Calculated properties

At the DFT-HSE06 level, Tl6PbI8 (Fm-3m) shows a computed band gap of 2.7 eV. According to DFT-r2SCAN, orthorhombic K2CuTaS4 (Fddd, no. 70) has a computed band gap of 2.6 eV.